Q: What does rev-vdW-DF2 give for the elementary step *Ta(N(CH3)2)4 → *Ta(N(CH3)2)3 + *N(CH3)2 over the Al-terminated Al3Ta (110) facet (remark: the barrier may be too low, as DFT didn't follow the whole path)?
A: The tantalum-nitrogen distance in the activated complex (bond being broken) is 3.26 angstrom, the modulus of the imaginary harmonic frequency of the transition structure on a rigid slab is 17 cm⁻¹, the Bader charge on the adsorbate in the transition state (net) is -1.43 e and the zero-point energy correction to the forward activation energy is -0.05 eV.

Task: estimate the rev-vdW-DF2 result for the surface reaction Ta(CH3O)(NH3)* → Ta(CH3O)* + NH3* on the N termination of ε-phase TaN(10-11).
Answer: tantalum-nitrogen distance in the activated complex (bond being broken) 3.25 angstrom, modulus of the imaginary harmonic frequency of the transition structure on a rigid slab 59 cm⁻¹, Bader charge on the adsorbate in the transition state (net) 0.79 e and zero-point energy correction to the forward activation energy -0.03 eV

Task: estimate the rev-vdW-DF2 result for the elementary step *Ta(N(CH3)2)5 → *Ta(N(CH3)2)4 + *N(CH3)2 over the Si-terminated TaSi2 (10-12) facet.
Answer: tantalum-nitrogen distance in the activated complex (bond being broken) 3.03 angstrom, modulus of the imaginary harmonic frequency of the transition structure on a rigid slab 32 cm⁻¹, Bader charge on the adsorbate in the transition state (net) -0.16 e and zero-point energy correction to the forward activation energy 0.10 eV